[scalar-relativistic Hartree-Fock] isolated neutral Ar–Tl atom pair, lowest electronic state found, relative to the separate atoms (remark: not checked against measurements): interaction energy (0.7 Å apart) = 700.2 eV, interaction energy (0.8 Å apart) = 425.5 eV, interaction energy (0.9 Å apart) = 268.3 eV
[scalar-relativistic LDA] an isolated pair of neutral Rb and Tc atoms, lowest electronic state found, relative to the separate atoms (remark: not checked against measurements): interaction energy (2.4 Å apart) = -0.648 eV, interaction energy (2.6 Å apart) = -0.978 eV, interaction energy (2.8 Å apart) = -1.209 eV
[scalar-relativistic CCSD(T)] isolated neutral B–Hg atom pair, lowest electronic state found, relative to the separate atoms (remark: not checked against measurements): interaction energy (1.1 Å apart) = 32.76 eV, interaction energy (1.2 Å apart) = 21.12 eV, interaction energy (1.3 Å apart) = 13.62 eV, interaction energy (1.4 Å apart) = 8.698 eV, interaction energy (1.5 Å apart) = 5.495 eV, interaction energy (1.6 Å apart) = 3.348 eV
[scalar-relativistic Hartree-Fock] isolated neutral Na–S atom pair, lowest electronic state found, relative to the separate atoms (remark: not checked against measurements): interaction energy (1.5 Å apart) = 7.622 eV, interaction energy (1.6 Å apart) = 4.958 eV, interaction energy (1.8 Å apart) = 1.587 eV, interaction energy (2 Å apart) = -0.097 eV, interaction energy (2.2 Å apart) = -1.089 eV
[scalar-relativistic MP2] an isolated pair of neutral Si and Cs atoms, lowest electronic state found, relative to the separate atoms (remark: not checked against measurements): interaction energy (1.3 Å apart) = 54.03 eV, interaction energy (1.4 Å apart) = 37.67 eV, interaction energy (1.5 Å apart) = 26.06 eV, interaction energy (1.6 Å apart) = 17.94 eV, interaction energy (1.8 Å apart) = 8.423 eV, interaction energy (2 Å apart) = 3.869 eV
[scalar-relativistic PBE0] isolated neutral B–P atom pair, lowest electronic state found, relative to the separate atoms (remark: not checked against measurements): interaction energy (0.07 Å apart) = 9751.8 eV, interaction energy (0.1 Å apart) = 5796.9 eV, interaction energy (0.125 Å apart) = 4077.3 eV, interaction energy (0.15 Å apart) = 3017.5 eV, interaction energy (0.2 Å apart) = 1837.6 eV, interaction energy (0.25 Å apart) = 1217.5 eV
[scalar-relativistic LDA] isolated neutral Os–Pt atom pair, lowest electronic state found, relative to the separate atoms (remark: not checked against measurements): interaction energy (1 Å apart) = 306.2 eV
[scalar-relativistic PBE0] isolated neutral Ir–Tl atom pair, lowest electronic state found, relative to the separate atoms (remark: not checked against measurements): interaction energy (0.45 Å apart) = 8143.4 eV, interaction energy (0.5 Å apart) = 5645.6 eV, interaction energy (0.6 Å apart) = 2932.0 eV, interaction energy (0.7 Å apart) = 1640.4 eV, interaction energy (0.8 Å apart) = 957.9 eV, interaction energy (0.9 Å apart) = 578.5 eV
[scalar-relativistic LDA] isolated neutral Ti–Fe atom pair, lowest electronic state found, relative to the separate atoms (remark: not checked against measurements): interaction energy (0.2 Å apart) = 10625.9 eV, interaction energy (0.25 Å apart) = 6512.4 eV, interaction energy (0.3 Å apart) = 4163.3 eV, interaction energy (0.35 Å apart) = 2789.0 eV, interaction energy (0.4 Å apart) = 1956.4 eV, interaction energy (0.45 Å apart) = 1425.1 eV
[scalar-relativistic MP2] an isolated pair of neutral K and Pd atoms, lowest electronic state found, relative to the separate atoms (remark: not checked against measurements): interaction energy (1.3 Å apart) = 29.84 eV, interaction energy (1.4 Å apart) = 18.58 eV, interaction energy (1.5 Å apart) = 11.26 eV, interaction energy (1.6 Å apart) = 6.569 eV, interaction energy (1.8 Å apart) = 1.816 eV, interaction energy (2 Å apart) = 0.104 eV
[scalar-relativistic r2SCAN] an isolated pair of neutral Nb and Rh atoms, lowest electronic state found, relative to the separate atoms (remark: not checked against measurements): interaction energy (0.7 Å apart) = 898.2 eV, interaction energy (0.8 Å apart) = 528.5 eV, interaction energy (0.9 Å apart) = 308.5 eV, interaction energy (1 Å apart) = 182.2 eV, interaction energy (1.1 Å apart) = 108.8 eV, interaction energy (1.2 Å apart) = 64.39 eV
[scalar-relativistic LDA] isolated neutral Ga–Ba atom pair, lowest electronic state found, relative to the separate atoms (remark: not checked against measurements): interaction energy (1.3 Å apart) = 56.34 eV, interaction energy (1.4 Å apart) = 38.50 eV, interaction energy (1.5 Å apart) = 26.30 eV, interaction energy (1.6 Å apart) = 17.92 eV, interaction energy (1.8 Å apart) = 8.143 eV, interaction energy (2 Å apart) = 3.399 eV
[scalar-relativistic LDA] isolated neutral Si–Sb atom pair, lowest electronic state found, relative to the separate atoms (remark: not checked against measurements): interaction energy (0.7 Å apart) = 477.7 eV, interaction energy (0.8 Å apart) = 289.4 eV, interaction energy (0.9 Å apart) = 178.5 eV, interaction energy (1 Å apart) = 113.5 eV, interaction energy (1.1 Å apart) = 74.15 eV, interaction energy (1.2 Å apart) = 49.08 eV
[scalar-relativistic LDA] isolated neutral Co–Tl atom pair, lowest electronic state found, relative to the separate atoms (remark: not checked against measurements; lacks spin-orbit coupling, which matters here): interaction energy (1 Å apart) = 178.8 eV, interaction energy (1.1 Å apart) = 114.7 eV, interaction energy (1.2 Å apart) = 73.57 eV, interaction energy (1.3 Å apart) = 46.11 eV, interaction energy (1.4 Å apart) = 28.59 eV, interaction energy (1.5 Å apart) = 17.42 eV
[scalar-relativistic PBE0] an isolated pair of neutral N and Cs atoms, lowest electronic state found, relative to the separate atoms (remark: not checked against measurements): interaction energy (0.2 Å apart) = 7100.8 eV, interaction energy (0.25 Å apart) = 4382.0 eV, interaction energy (0.3 Å apart) = 2890.5 eV, interaction energy (0.35 Å apart) = 2014.4 eV, interaction energy (0.4 Å apart) = 1452.6 eV, interaction energy (0.45 Å apart) = 1063.1 eV
[scalar-relativistic PBE0] an isolated pair of neutral Cr and Hf atoms, lowest electronic state found, relative to the separate atoms (remark: not checked against measurements; lacks spin-orbit coupling, which matters here): interaction energy (1.6 Å apart) = 4.282 eV, interaction energy (1.8 Å apart) = 0.788 eV, interaction energy (2 Å apart) = -0.172 eV
[scalar-relativistic CCSD(T)] isolated neutral Xe–Pb atom pair, lowest electronic state found, relative to the separate atoms (remark: not checked against measurements): interaction energy (0.45 Å apart) = 6581.6 eV, interaction energy (0.5 Å apart) = 4800.2 eV, interaction energy (0.6 Å apart) = 2705.5 eV, interaction energy (0.7 Å apart) = 1585.8 eV, interaction energy (0.8 Å apart) = 979.1 eV, interaction energy (0.9 Å apart) = 621.0 eV
[scalar-relativistic ωB97M-V] isolated neutral O–P atom pair, lowest electronic state found, relative to the separate atoms (remark: not checked against measurements): interaction energy (0.1 Å apart) = 9045.5 eV, interaction energy (0.125 Å apart) = 6355.5 eV, interaction energy (0.15 Å apart) = 4703.9 eV, interaction energy (0.2 Å apart) = 2833.8 eV, interaction energy (0.25 Å apart) = 1817.0 eV, interaction energy (0.3 Å apart) = 1206.3 eV
[scalar-relativistic ωB97M-V] isolated neutral Ar–Ca atom pair, lowest electronic state found, relative to the separate atoms (remark: not checked against measurements): interaction energy (0.5 Å apart) = 836.8 eV, interaction energy (0.6 Å apart) = 512.6 eV, interaction energy (0.7 Å apart) = 335.0 eV, interaction energy (0.8 Å apart) = 216.0 eV, interaction energy (0.9 Å apart) = 139.8 eV, interaction energy (1 Å apart) = 94.03 eV
[scalar-relativistic Hartree-Fock] an isolated pair of neutral Rb and Y atoms, lowest electronic state found, relative to the separate atoms (remark: not checked against measurements): interaction energy (0.7 Å apart) = 725.2 eV, interaction energy (0.8 Å apart) = 462.9 eV, interaction energy (0.9 Å apart) = 308.4 eV, interaction energy (1 Å apart) = 210.2 eV, interaction energy (1.1 Å apart) = 145.8 eV, interaction energy (1.2 Å apart) = 102.0 eV
[scalar-relativistic LDA] isolated neutral N–Sr atom pair, lowest electronic state found, relative to the separate atoms (remark: not checked against measurements): interaction energy (1 Å apart) = 39.92 eV, interaction energy (1.1 Å apart) = 22.83 eV, interaction energy (1.2 Å apart) = 12.76 eV, interaction energy (1.3 Å apart) = 6.761 eV, interaction energy (1.4 Å apart) = 3.078 eV, interaction energy (1.5 Å apart) = 0.739 eV
[scalar-relativistic MP2] isolated neutral V–Zr atom pair, lowest electronic state found, relative to the separate atoms (remark: not checked against measurements; far from CCSD(T), as second order isn't enough): interaction energy (1.2 Å apart) = 34.77 eV, interaction energy (1.3 Å apart) = 17.80 eV, interaction energy (1.4 Å apart) = 7.112 eV, interaction energy (1.6 Å apart) = -3.523 eV
[scalar-relativistic ωB97M-V] an isolated pair of neutral N and Zr atoms, lowest electronic state found, relative to the separate atoms (remark: not checked against measurements): interaction energy (1 Å apart) = 34.45 eV, interaction energy (1.1 Å apart) = 16.87 eV, interaction energy (1.2 Å apart) = 6.555 eV, interaction energy (1.3 Å apart) = 0.464 eV, interaction energy (1.4 Å apart) = -3.061 eV, interaction energy (1.5 Å apart) = -4.945 eV
[scalar-relativistic ωB97M-V] an isolated pair of neutral Ne and Ga atoms, lowest electronic state found, relative to the separate atoms (remark: not checked against measurements): interaction energy (2.8 Å apart) = 0.032 eV
[scalar-relativistic ωB97M-V] Hf + Hf system (two neutral atoms in free space), lowest electronic state found, relative to the separate atoms (remark: not checked against measurements; lacks spin-orbit coupling, which matters here): interaction energy (1.1 Å apart) = 156.1 eV, interaction energy (1.2 Å apart) = 97.08 eV, interaction energy (1.3 Å apart) = 61.13 eV, interaction energy (1.4 Å apart) = 38.00 eV, interaction energy (1.5 Å apart) = 23.23 eV, interaction energy (1.6 Å apart) = 13.91 eV
[scalar-relativistic PBE0] isolated neutral Ge–Pd atom pair, lowest electronic state found, relative to the separate atoms (remark: not checked against measurements): interaction energy (0.7 Å apart) = 672.8 eV, interaction energy (0.8 Å apart) = 412.1 eV, interaction energy (0.9 Å apart) = 258.7 eV, interaction energy (1 Å apart) = 163.2 eV, interaction energy (1.1 Å apart) = 101.2 eV, interaction energy (1.2 Å apart) = 61.72 eV
[scalar-relativistic ωB97M-V] isolated neutral Co–As atom pair, lowest electronic state found, relative to the separate atoms (remark: not checked against measurements): interaction energy (1.2 Å apart) = 36.69 eV, interaction energy (1.3 Å apart) = 22.19 eV, interaction energy (1.4 Å apart) = 13.12 eV, interaction energy (1.5 Å apart) = 7.476 eV, interaction energy (1.6 Å apart) = 3.811 eV, interaction energy (1.8 Å apart) = 0.072 eV
[scalar-relativistic ωB97M-V] an isolated pair of neutral Y and Lu atoms, lowest electronic state found, relative to the separate atoms (remark: not checked against measurements): interaction energy (0.8 Å apart) = 566.8 eV, interaction energy (0.9 Å apart) = 349.5 eV, interaction energy (1 Å apart) = 219.3 eV, interaction energy (1.1 Å apart) = 139.9 eV, interaction energy (1.2 Å apart) = 91.38 eV, interaction energy (1.3 Å apart) = 60.06 eV
[scalar-relativistic r2SCAN] an isolated pair of neutral S and Ge atoms, lowest electronic state found, relative to the separate atoms (remark: not checked against measurements): interaction energy (1.1 Å apart) = 49.88 eV, interaction energy (1.2 Å apart) = 30.73 eV, interaction energy (1.3 Å apart) = 17.51 eV, interaction energy (1.4 Å apart) = 8.523 eV, interaction energy (1.5 Å apart) = 2.573 eV, interaction energy (1.6 Å apart) = -1.242 eV
[scalar-relativistic LDA] Y + Y system (two neutral atoms in free space), lowest electronic state found, relative to the separate atoms (remark: not checked against measurements): interaction energy (0.7 Å apart) = 749.8 eV, interaction energy (0.8 Å apart) = 474.3 eV, interaction energy (0.9 Å apart) = 306.9 eV, interaction energy (1 Å apart) = 200.5 eV, interaction energy (1.1 Å apart) = 132.3 eV, interaction energy (1.2 Å apart) = 87.67 eV
[scalar-relativistic PBE0] an isolated pair of neutral O and Xe atoms, lowest electronic state found, relative to the separate atoms (remark: not checked against measurements): interaction energy (1.8 Å apart) = 0.570 eV, interaction energy (2 Å apart) = 0.560 eV, interaction energy (2.2 Å apart) = 0.565 eV, interaction energy (2.4 Å apart) = 0.231 eV, interaction energy (2.6 Å apart) = 0.079 eV, interaction energy (2.8 Å apart) = 0.015 eV
[scalar-relativistic MP2] isolated neutral V–Ru atom pair, lowest electronic state found, relative to the separate atoms (remark: not checked against measurements): interaction energy (0.7 Å apart) = 524.9 eV, interaction energy (0.8 Å apart) = 290.3 eV, interaction energy (0.9 Å apart) = 164.1 eV, interaction energy (1 Å apart) = 93.25 eV, interaction energy (1.1 Å apart) = 51.41 eV, interaction energy (1.5 Å apart) = -5.119 eV